Simulation summary

Task: estimate the PET-OMat-S (machine-learned potential) result for Sc5AsBi4 (Immm, No. 71).
Answer: heat of formation -0.8 eV/atom

Q: What does PBEsol give for MnHgSSe (P3m1, No. 156) (remark: not the ground state)?
A: The heat of formation is -0.2 eV/atom.

Q: What does r2SCAN give for AgHgSbSe2 (P21/m) (remark: doubtful: it relaxed to a cell whose proportions differ from the given one's by over 8%)?
A: The heat of formation is -0.1 eV/atom.

Q: What does RPA@r2SCAN give for MgNbRuAl (F-43m, No. 216) (remark: doubtful: it includes the strain energy of another functional's geometry)?
A: The heat of formation is -0.3 eV/atom.